Crystal	System	Functional	Mean lattice thermal conductivity in grains of 20 nm at 300 K by the Boltzmann equation in r2SCAN+U, with one element's mass changed [W/(m K)]
delafossite copper(I) gallium oxide	temperature: 300, grain: 20, mass of: Ga, mass: 52.0	Boltzmann equation in r²SCAN+U, with Ga's mass set to 52	9.35